amorphous SiO2 with 4.1 OH/nm², reaction C4H11O3Si* + H* → Si(nBu)(OH)3 at a full inhibitor layer of butyltrihydroxysilane (bound by Si(nBu)(OH)3 + H* → SiC4H11O2* + H2O; 2.8 per nm²), 1.45 nm² cell | transition-state theory on HSE06-D3(BJ)//r²SCAN+rVV10 (remark: r2SCAN+rVV10 missed its lab check on layers' densities and losses; one patch of a glass that a learned potential made; the slab has a lower form) | Arrhenius activation energy for desorption of the gaseous product at 250 °C: 1.35 eV | log10 k_des (k_des in s⁻¹) for the gaseous product at 250 °C: 6.4
amorphous Ta2O5 with 4.7 OH/nm², reaction O-H* + HfCl4 → O-HfCl3* + HCl at a full inhibitor layer of acetylacetone (enol) (bound by Hacac + OH* → C5H7O2* + H2O; 3.1 per nm²), less one molecule per cell,, 1.27 nm² cell, gas at 10 Pa | transition-state theory on optB88-vdW//r²SCAN+rVV10 (remark: not checked against measurements; one patch of a glass that a learned potential made; the slab has a lower form; with estimated vibrations) | Arrhenius activation energy for desorption of the gaseous product at 250 °C: 0.35 eV | log10 k_des (k_des in s⁻¹) for the gaseous product at 250 °C: 12.0
amorphous HfO2 with 6.7 OH per nm², reaction O-H* + SiMe2(NMe2)2 → O-SiMe2(NMe2)* + HNMe2 (SiMe2(NMe2)2 = bis(dimethylamino)dimethylsilane), 1.19 nm² cell, gas at 10 Pa | transition-state theory on HSE06-D3(BJ)//r²SCAN+rVV10 (remark: not checked against measurements; one patch of a glass that a learned potential made; other bonds change too) | Arrhenius activation energy for desorption of the gaseous product at 250 °C: 0.50 eV | log10 k_des (k_des in s⁻¹) for the gaseous product at 250 °C: 11.8
a-Si3N4 with 4.3 NH2/nm² and 4.3 NH/nm², reaction N-H* + WOCl4 → N-WOCl3* + HCl, 1.16 nm² cell, gas at 10 Pa | transition-state theory on optB88-vdW//r²SCAN+rVV10 (remark: not checked against measurements; its edge-sharing tetrahedra may be unusually reactive; one patch of a glass that a learned potential made; the slab has a lower form) | Arrhenius activation energy for desorption of the gaseous product at 250 °C: 0.25 eV | log10 k_des (k_des in s⁻¹) for the gaseous product at 250 °C: 12.2
amorphous Al2O3 with 7.2 OH/nm², reaction O-H* + MoOCl4 → O-MoOCl3* + HCl at a full inhibitor layer of acetylacetone (enol) (bound by Hacac + OH* → C5H7O2* + H2O; 3.6 per nm²), less one molecule per cell,, 1.11 nm² cell, gas at 10 Pa | transition-state theory on r²SCAN+rVV10 (remark: not checked against measurements; one patch of a glass that a learned potential made; the slab has a lower form; with estimated vibrations) | Arrhenius activation energy for desorption of the gaseous product at 400 °C: 0.24 eV | log10 of the prefactor of desorption of the gaseous product in s⁻¹ at 400 °C: 14.2 | log10 k_des (k_des in s⁻¹) for the gaseous product at 400 °C: 12.5
Cu(111) (clean surface), reaction C6H13S* + H2 → HexSH + H* at a full inhibitor layer of hexanethiol (bound by HexSH → C6H13S* + ½ H2; 6.1 per nm²), 1.48 nm² cell, gas at 10 Pa | transition-state theory on optB88-vdW//r²SCAN+rVV10 (remark: r2SCAN+rVV10 missed its lab check on layers' densities and losses) | Arrhenius activation energy for desorption of the gaseous product at 250 °C: 1.43 eV | log10 k_des (k_des in s⁻¹) for the gaseous product at 250 °C: 5.7